Formula, Symmetry, Theory, Result
Y10Au3As8O10, "I4, tetragonal", r²SCAN, Fermi-level density of states g(EF) in the presence of SOC 0.05 per eV per atom
TaSn2, "Fddd, orthorhombic", r²SCAN, Fermi-level density of states g(EF) in the presence of SOC 0.51 per eV per atom
Y6Bi3Sb2Te, "C2/m, monoclinic", r2SCAN+rVV10, Fermi-level density of states g(EF) in the presence of SOC 0.21 per eV per atom
TiRhIrPt, Pmmm, r²SCAN, Fermi-level density of states g(EF) in the presence of SOC 0.42 per eV per atom; SOC-corrected cohesive energy 6.18 eV atom⁻¹